Calculations on CuTlO2 (P4/mmm) (at 12 GPa, starting from the P4mm structure) with SevenNet-0 (machine-learned potential) yield an enthalpy relative to the P4/mmm structure of 0.000 meV/atom.